Calculated properties

## CuAlI4, sheet, +0.5% biaxial strain in its plane
PBE results
lowest optical phonon at the zone centre (negative if imaginary): -39.08 cm⁻¹

## tetragonal IrCo₂Ni (No. 123)
PBE results
lowest optical phonon at the zone centre (negative if imaginary): 117.2 cm⁻¹

## WS₂, 2D form
PBE results
lowest optical phonon at the zone centre (negative if imaginary): 286.8 cm⁻¹

## monoclinic SnGe₂SiO₈ (No. 12)
MACE-MPA-0 (machine-learned potential) results
lowest optical phonon at the zone centre (negative if imaginary): 149.1 cm⁻¹

## orthorhombic Cd₂GaTaBi₄ (No. 25)
rev-vdW-DF2 results
remark: doubtful: the pseudopotential, basis or grid may have caused an error
lowest optical phonon at the zone centre (negative if imaginary): -87.45 cm⁻¹

## orthorhombic LiGaSSe (No. 24)
SevenNet-0 (machine-learned potential) results
lowest optical phonon at the zone centre (negative if imaginary): 81.20 cm⁻¹

## trigonal Ca₆Bi₃Br₂Cl (No. 157)
PET-OMAD-S (machine-learned potential) results
lowest optical phonon at the zone centre (negative if imaginary): 35.29 cm⁻¹

## trigonal Hf₂VCN₂ (No. 156)
PET-OMAD-S (machine-learned potential) results
lowest optical phonon at the zone centre (negative if imaginary): 105.7 cm⁻¹

## orthorhombic RuB₂
PBEsol results
lowest optical phonon at the zone centre (negative if imaginary): 138.6 cm⁻¹

## cubic perovskite SrZrO₃
MACE-MPA-0+D3(BJ) (machine-learned potential) results
lowest optical phonon at the zone centre (negative if imaginary): -77.78 cm⁻¹

## monoclinic PbSi₅C₂Ge₄ (No. 6)
GFN1-xTB (tight binding) results
lowest optical phonon at the zone centre (negative if imaginary): 40.74 cm⁻¹

## rhombohedral Ti₄WC₂N₃ (No. 160)
PET-MAD-S 1.6 (machine-learned potential) results
lowest optical phonon at the zone centre (negative if imaginary): 76.12 cm⁻¹